First-principles data

formula, symmetry, functional, hole conductivity effective mass (HSE06 bands) [m₀]
BeTe, P63mc, "a thermal average over PBEsol's bands (fitted to HSE06's, with spin-orbit coupling)", 0.439